Simulation summary

Task: estimate the ωB97M-V//ωB97X-D3(BJ) result for gaseous Co(C2Me2)(CO)2 (name: (2-butyne)dicarbonylcobalt) (remark: not checked against measurements).
Answer: adiabatic electron affinity 1.21 eV

Q: What does rev-vdW-DF2 give for the reaction Sc(MeCp)3* → Sc(cyclo[C(CH2)CHCHCHCH])(MeCp)2* + H* on Sc/Si-terminated ScSi(010) (axes c < a < b) (remark: this method missed its lab check; an adsorbed state has a lower form, perhaps behind a barrier)?
A: The activation barrier from the adsorbed reactant is 0.87 eV.

Task: estimate the PBEsol on rescaled r²SCAN geometries result for the bound vacancy–sulfur pair in aluminum (Fm3̄m) (S next to 9 Al) (remark: not checked against measurements).
Answer: binding energy of interstitial S to the vacancy (positive if they attract, without zero-point energy) 1.91 eV and binding energy of interstitial S to the vacancy (positive if they attract, with zero-point energy from r2SCAN) 1.94 eV

Task: estimate the r²SCAN+rVV10 result for the ligand transfer F* + HBr → Br* + HF, which hands Br to a top Hf atom (originally bonded to 5 F and 3 O) on F-covered monoclinic HfO₂(1̄11), 18.3 F atoms/nm² (1.31 nm² cell) (remark: this method missed its lab check on barriers; a higher saddle may lie on the way; a lower path may exist; a surface atom is also pulled from its site; the saddle covers only part of the step; the starting site has a lower form; the surface is metastable, as it has a lower form).
Answer: activation barrier (from the adsorbed state) 1.05 eV and transition-state energy (relative to the separated reactants) 0.68 eV

Task: estimate the DD-r²SCAN result for an indium vacancy defect complexed with a substitutional titanium impurity at the indium site (v_In–Ti_In) in bixbyite indium(III) oxide (on the In site with 6 O neighbours at a mean 2.18 Å and the In site with 6 O neighbours at a mean 2.19 Å, net spin 1 μB at charge -1 and 0 μB at charge -2, in a metastable form at charge -1) (remark: one charge is never the lowest (negative U)).
Answer: mass-weighted displacement ΔQ between the charge states (-1/-2) 2.98 amu^½ Å and largest displacement of an atom between the charge states (-1/-2) 0.17 Å

Q: What does r2SCAN give for a Ga atom (neighbours O at 1.83, 1.91, 1.94 and 2.23 Å; H at 1.63 Å; nearest metal In at 2.84 Å; 1.63 Å from the defect) at an O vacancy holding one H (charge -1; as H on metal; the missing O was bonded to 2 In, 1 Ga and 1 Zn; nearest metals Ga at 1.9 Å, Zn at 2.1 Å, In at 2.2 Å, In at 2.4 Å and In at 3.6 Å) in a-InGaZnO (In:Ga:Zn = 3:2:1) (remark: not checked against measurements; a learned potential made the glass; it may ionize in a larger cell; metals trap two of the electrons, and in HSE06 such forms are almost never as stable as charge +1; without the cell's charged background, about 0.2 eV higher per unit of positive charge; with the core hole its sign may differ)?
A: The initial-state Ga 1s binding-energy shift (relative to its element's mean in the defect-free film) is -0.08 eV and the initial-state Ga 1s binding-energy shift (relative to the same atom without the defect) is -0.19 eV.

Q: What does TASK give for substitutional nitrogen (N_O) near the interface in an amorphous HfO₂-on-SiO₂ stack, both layers amorphous (0.7 Å into the amorphous HfO2 from interface 1, at a site bonded to 1 Hf + 1 Si) (remark: one site in one model; shallow levels aren't counted)?
A: The stable charge with the Fermi level at the VBM of amorphous HfO2 is 2 e and the stable charge with the Fermi level at the CBM of amorphous HfO2 is -1 e.

Task: estimate the HISS result for a near-interface Si dangling bond with one Ge and two Si back-bonds at SiO₂-covered Si₀.₅Ge₀.₅(001) strained to Si (0.8 Å into the Si0.5Ge0.5 from interface 2, total charge +1, reaction: Si-H + H in a bond of the channel → bare Si + H2) (remark: one path at one site in one model; the H2 is bound to the site; the reactants have a lower arrangement; the same calculation in HSE06 missed its lab check).
Answer: energy of the initial state relative to the neutral dangling bond alone, H2 in the gas and a hole at the valence edge of Si0.5Ge0.5 -0.10 eV

Q: What does harmonic transition-state theory on RPBE//rev-vdW-DF2 give for Ru(acac)2(CO)₂(ads) → Ru(CH₃C(O)CHC(CH₂)O)(acac)(CO)₂(ads) + H(ads) on Si-precovered Ru(101̄5) (5.9 Si/nm²) (1.69 nm² cell, acac: acetylacetonate) (remark: may be too fast, as any rise to the separated fragments isn't counted)?
A: The log10 of the reaction probability per collision from the gas (300 °C) is -21.0.

Q: What does PBEsol give for the band of the O-H stretch of weakly hydrogen-bonded OH bonded to Hf and three Mg (the lower in wavenumber of 2 such; one mode per cell) at the reacting site after the step O-H* + Hf(NMe2)4 → O-Hf(NMe2)3* + HNMe2 on hydroxylated MgO(111), with 13.1 bridging OH per nm² (0.9 nm² cell) (remark: not checked against measurements; the product may have lower forms)?
A: The infrared intensity (per cell, field normal to the surface) is 0.4 km/mol.

Q: What does r2SCAN give for an O atom (of a hydroxyl; neighbours Ga at 1.88 Å (which has 4 O), In at 2.22 Å (5 O); H at 0.978 Å; 0.98 Å from the defect) at interstitial H (charge +1; as a hydroxyl; nearest metals Ga at 2.3 Å, Zn at 2.5 Å, In at 2.6 Å, Ga at 3.0 Å and In at 3.2 Å) in a-InGaZnO (In:Ga:Zn = 2:3:1) (remark: such values missed their lab check; a learned potential made the glass)?
A: The quadrupole coupling C_Q of ¹⁷O is 7.67 MHz and the field-gradient asymmetry η is 0.59.

Task: estimate the r²SCAN on r²SCAN+rVV10 geometries result for a surface Co atom (bonded to 9 Co, and to C of the adsorbate; 0.1 Å above the adsorbate-free surface's top heavy atom; one of 2 alike) beside the adsorbed product of the step Co(C5H5)(CO)* → Co(C5H5)* + CO* (earlier: CoCp(CO)2 dissociates at its bond to CO) on bare Co(0001) (coverage 1.19 per nm²) (remark: the product may have lower forms).
Answer: Bader charge of Co (ground state) -0.02 e, Bader charge of Co (with the core hole, counting its charge) -0.07 e, local spin moment of Co (ground state) 1.08 μB and local spin moment of Co (with the core hole) 0.23 μB

Task: estimate the HSE06 result for interstitial H atom in the vicinity of the a-La₂O₃/a-SiO₂ interface (5.3 Å into the amorphous La2O3 from interface 2, bonded to 1 O at charge +1, bonded to 3 La at charge -1) (remark: one site in one model; a metastable level; the H stays a proton, with its electrons on the stack's own atoms; not converged with the cell's size; this method missed its lab check; includes rebonding).
Answer: vertical level above valence band of amorphous La2O3 (charge 0 to -1) 4.80 eV, relaxation energy after the vertical transition (charge 0 to -1) 2.43 eV, vertical level above valence band of amorphous La2O3 (charge -1 to 0) -0.21 eV, relaxation energy after the vertical transition (charge -1 to 0) 2.58 eV and mass-weighted displacement ΔQ between the charge states (0/-1) 10.1 amu^½ Å

Q: What does LC-ωPBE-D3(BJ)/SMD//B3LYP-D4 give for the aqueous cleavage of the Si-O bond of Si(OH)3-OSi(OH)3 (a cluster model of SiO2) by H3PO4 (2 further explicit waters, etchant at 1 mol/L, associative path) (remark: this method missed its lab check; the change with temperature is unreliable)?
A: The log10 of the Eyring rate per bond in s⁻¹ (80 °C, 1 mol/L of etchant) is 0.6 and the log10 of the Eyring rate per bond in s⁻¹ (160 °C, 1 mol/L of etchant) is 1.0.

Q: What does RPBE ΔSCF on r²SCAN+rVV10 geometries give for a Cl atom (bonded to Ir of the surface; one of 4 alike) of intact adsorbed SnCl4 on bare Ir(111) (coverage 0.98 per nm²) (remark: its lab check passed, but had no case like this; partly dissociated, with a bond stretched by over 18%; at best metastable, as a reacted form is lower)?
A: The core-level Cl 2p3/2 binding energy (from the Fermi level, calibrated to one measured line) is 197.59 eV.

Q: What does ωB97M-V//ωB97X-D3(BJ) give for the gas-phase ligand exchange ZrH2Cl2 + SiH4 → ZrH3Cl + SiH3Cl (remark: not checked against measurements)?
A: The reaction enthalpy at 298 K is 129.4 kJ/mol, the Gibbs energy of reaction at 100 °C and 1 bar is 125.9 kJ/mol, the Gibbs energy of reaction at 200 °C and 1 bar is 124.7 kJ/mol, the Gibbs energy of reaction at 300 °C and 1 bar is 123.4 kJ/mol and the Gibbs energy of reaction at 400 °C and 1 bar is 122.1 kJ/mol.

Q: What does PBEsol on HSE06 geometries give for Cl on O's site next to interstitial O in α-Al2O3 (R-3c) (charge 0, spin 1/2, about C1 symmetry, nucleus: O with 3 Al at 1.81 to 1.98 Å and 1 O at 1.86 Å, part of the defect, 1.86 Å from the atom with the most spin) (remark: this charge is never the stable one)?
A: The isotropic ¹⁷O hyperfine coupling a is -51.8 MHz, the axial ¹⁷O hyperfine coupling b (A∥ = a + 2b) is -75.6 MHz, the quadrupole coupling eQVzz/h of ¹⁷O is -4.92 MHz and the net spin on the atom (in its Voronoi cell) is 0.435 electrons.

Task: estimate the r²SCAN+rVV10 result for a C atom (in C2H5Zn; bonded to 2 H, C and Zn) of the adsorbed product of the step ZnEt2 → ZnEt* + Et* on clean TiN(100) (coverage 0.86 per nm²) (remark: the product may have lower forms).
Answer: bond length C-H 1.10 Å, bond length C-C 1.53 Å, bond length C-Zn 2.02 Å and height above the adsorbate-free surface's top heavy atom 2.7 Å

Task: estimate the LDA result for rock salt GaN with Zn on 25% of the cation sites and Mo on 8.33% of the cation sites (stress-free, one quasi-random Ga32Zn12Mo4N48 cell) (remark: the same calculation in HSE06 missed its lab check).
Answer: calculated band gap (counting any defect levels) 0.7 eV

Task: estimate the optB86b-vdW on r²SCAN geometries result for vacancy-assisted iron migration in nickel disilicide (Fm3̄m) (on Ni's site, paired with a vacancy of Ni) (remark: not checked against measurements).
Answer: solute-vacancy binding energy (positive if they attract) -0.02 eV

Q: What does r2SCAN give for a Zn atom (with a share of the trapped electrons; neighbours O at 1.96, 2.02 and 2.03 Å; nearest metal Zn at 2.51 Å; 2.81 Å from the defect) at interstitial H (charge -1; as a hydroxyl; nearest metals Zn at 2.3 Å, Zn at 2.3 Å, Zn at 2.6 Å, Zn at 2.7 Å and In at 2.8 Å) in a-InGaZnO (In:Ga:Zn = 1:3:6) (remark: such values missed their lab check; a learned potential made the glass; metals trap two of the electrons, and in HSE06 such forms are almost never as stable as charge +1)?
A: The quadrupole coupling C_Q of ⁶⁷Zn is -8.3 MHz and the field-gradient asymmetry η is 0.80.

Q: What does r²SCAN ΔSCF give for an O atom (of a hydroxyl; neighbours Zn at 1.93 Å (which has 6 O), Zn at 2.02 Å (5 O); H at 0.967 Å; 0.97 Å from the defect) at interstitial H (charge -1; as a hydroxyl; nearest metals Zn at 2.3 Å, Zn at 2.4 Å, Zn at 2.6 Å, Ga at 2.8 Å and Ga at 3.5 Å) in a-InGaZnO (In:Ga:Zn = 1:2:1) (remark: a learned potential made the glass; metals trap two of the electrons, and in HSE06 such forms are almost never as stable as charge +1; includes a lasting rearrangement of the glass; without the cell's charged background, about 0.2 eV higher per unit of positive charge)?
A: The core-level O 1s binding-energy shift (relative to its element's mean in the defect-free film) is 0.80 eV.

Q: What does rev-vdW-DF2 give for a 5-atom Co cluster on bare rutile TiO2(110) (lowest form found, unreacted with the surface) (remark: the same calculation in r2SCAN+rVV10 missed its lab check; another search's cluster is lower in this method; depends on the slab's thickness)?
A: The energy per atom relative to the bulk metal is 1.63 eV and the binding energy per atom against free atoms (positive if bound) is 3.54 eV.

Task: estimate the r2SCAN result for vacancy-assisted molybdenum migration in Ni₂Al₃ (P3̄m1) (on Ni's site, paired with a vacancy of Ni) (remark: this method missed its lab check; an upper bound).
Answer: activation energy of diffusion at a fixed vacancy concentration 1.60 eV

Q: What does r²SCAN+rVV10 give for a 2-atom Ru cluster on Si(100)-(2×1), with one OH and one H on each dimer, and every OH on the same side of the row (lowest form found, including any reaction with the surface) (remark: this method missed its lab check; may include a change of the surface itself; an atom lies within the surface; the lowest form lies wholly beneath the top layer; it reacts with the surface, and a lower structure may well be missing)?
A: The binding energy per atom against isolated adatoms (positive if bound) is 0.38 eV, the energy per atom relative to the bulk metal is 0.53 eV and the binding energy per atom against free atoms (positive if bound) is 6.14 eV.

Q: What does RPBE//rev-vdW-DF2 give for the reaction Al(CH3CH(CH2)CH3)3Cl* → Al(CH3CH(CH2)CH3)2Cl* + CH3CH(CH2)CH3* on Al-terminated NiAl(100)?
A: The activation barrier from the adsorbed reactant is 0.15 eV.

Task: estimate the rev-vdW-DF2 result for H loss from adsorbed SiH₃Cl to give SiH₂Cl* and H* on the Ni/Si termination of NiSi(111) after preadsorption of 2.6 PF₃/nm² (1.16 nm² cell) (remark: this method missed its lab check on clean surfaces' barriers).
Answer: reverse activation barrier from the separately adsorbed products 1.89 eV and energy of the transition state relative to the gas-phase reactant 0.14 eV

Task: estimate the binary-encounter-Bethe (BEB) theory on G0W0 levels//ωB97X-D3(BJ) result for gaseous Be(OH) (name: hydroxoberyllium) (remark: not checked against measurements).
Answer: total electron-impact ionization cross section at 70 eV 4.12 Å², total electron-impact ionization cross section at 100 eV 3.98 Å², total electron-impact ionization cross section at 200 eV 3.17 Å², total electron-impact ionization cross section at 500 eV 1.89 Å² and total electron-impact ionization cross section at 1000 eV 1.16 Å²

Task: estimate the rev-vdW-DF2 result for the band of the O-H stretch of weakly hydrogen-bonded OH bonded to three La (the lower in wavenumber of 2 such; one mode per cell) at the reacting site before the step O-H* + HfCl4 → O-HfCl3* + HCl on hydroxylated hexagonal La2O3(0001), with 10.0 OH per nm² (1.2 nm² cell) (remark: such values missed their lab check in r2SCAN+rVV10; one of several forms of this termination).
Answer: harmonic wavenumber 3582 cm-1

Q: What does r2SCAN give for a substitutional iridium impurity at the titanium site (Ir_Ti) in titanium carbide (Fm3̄m) (rich limits set by the pure elements or spontaneous vacancies, ignoring other compounds) (remark: not checked against measurements)?
A: The solution energy (Ti-rich, Ir from bulk Ir) is 2.50 eV and the solution energy (C-rich, Ir from bulk Ir) is 1.70 eV.

Q: What does LAK with a full core hole on r²SCAN geometries give for an O atom (neighbours Ga at 1.88 Å (which has 5 O), Zn at 1.97 Å (4 O), Zn at 1.98 Å (3 O), Zn at 1.98 Å (3 O); 2.61 Å from the defect) at an O vacancy (charge 0; the missing O was bonded to 1 Ga and 2 Zn; nearest metals Ga at 1.5 Å, Zn at 1.5 Å, Zn at 2.1 Å, Ga at 3.2 Å and Zn at 3.4 Å) in amorphous gallium zinc oxide with an atomic Ga:Zn ratio of 1:2 (1 eV broadening, energy scale calibrated to ZnO's measured peak) (remark: not checked against measurements; a learned potential made the glass)?
A: The peak cross-section of the O K-edge absorption (the only peak) is 1.49 Mb.

Task: estimate the r2SCAN result for migration of the manganese interstitial in TiTaN₂ (I4₁/amd) (an ordered alloy).
Answer: Bader charge of Mn (at the transition state) 0.22 e, magnetic moment of Mn (at the transition state) 0 μB, relaxation volume (at the transition state) 16.7 Å³, shortest Mn-N distance (at the transition state) 1.84 Å, shortest Mn-Ti distance (at the transition state) 1.86 Å and shortest Mn-Ta distance (at the transition state) 2.32 Å